Simulation summary

When Zr2TiTl in P4/mmm is calculated with DFT (r2SCAN), the atomic volume is 21.5 Å^3/atom.

We ran DFT-LDA on C2 Gd1 Mo1 in Pnma, No. 62 and found that its atomic volume is 12.6 Å^3/atom.

We ran DFT (r2SCAN) on Cu3 Lu1 S4 in R3m, No. 160 and found that its atomic volume is 18.0 Å^3/atom.

When Ac2 Ni1 O6 Ti1 in R3̄, No. 148 is calculated with DFT (r2SCAN), the atomic volume is 12.6 Å^3/atom.

When As1 Cs2 Rb1 in P6₃/mmc, No. 194 is calculated with r²SCAN+rVV10, the atomic volume is 44.8 Å^3/atom.

When Ca2Pd9B6 in P6/mmm is calculated with DFT (PBE), the atomic volume is 14.8 Å^3/atom.

When Ac1 Rh1 Te1 in F4̄3m, No. 216 is calculated with DFT (r2SCAN), the atomic volume is 27.7 Å^3/atom.

We ran r²SCAN+U+rVV10 on chromous fluoride (CrF₂) in P2₁/c, No. 14 and found that its atomic volume is 12.1 Å^3/atom.